First-principles data

Q: What does GGA-PBEsol give for VNi2PO7 (space group Cm) (magnetic moments in a 120° spiral)?
A: The maximum spin magnetic moment on a single atom is 1.526 Bohr magnetons and the energy measured from the state obtained with initially parallel spins is -1.596 meV per Ni atom.

Task: estimate the HSEsol result for tricobalt nitride (Co3N) (space group P6_322) (ε_biax = -1.6% in the (10-10) plane).
Answer: maximum spin magnetic moment on a single atom 1.457 Bohr magnetons

Task: estimate the r²SCAN result for TiMn2Pt (space group P4/mmm) (spins up-up-down-down).
Answer: maximum spin magnetic moment on a single atom 3.389 Bohr magnetons

Task: estimate the MS1 result for NaLi2CrF6 (space group R-3) (on the lattice of NaLi2MoF6).
Answer: maximum spin magnetic moment on a single atom 2.846 Bohr magnetons